First-principles data

We ran transition-state theory on RPBE//r2SCAN+rVV10 on the etch step (*O)2Si(OH)2 + H2O(g) + H2O(g) → (*O)Si(OH)3 + *OH + H2O(g) (H2O breaking the Si-O back bond, with a second H2O as the proton's relay; once the site has reacted with 1 H2O) on amorphous SiO2 with 1.4 free OH per nm² (at the Si that starts bonded to O at 1.61, O at 1.63, O at 1.63 and O at 1.64 Å, whose 1.61 Å bond breaks, 1.45 nm² cell) (remark: r2SCAN+rVV10 missed its lab check on barriers; a higher saddle may lie on the way; one patch of a glass that a learned potential made; one site of one small amorphous model; the barrier may be largely the molecule's release from another site; the saddle may be that of another motion; the surface is metastable, as it has a lower form) and found that its log base 10 of the per-second reaction rate constant of the adsorbed species at 25 °C is -31.4, its log base 10 of the per-second reaction rate constant of the adsorbed species at 250 °C is -12.2 and its log base 10 of the per-second reaction rate constant of the adsorbed species at 600 °C is -1.9.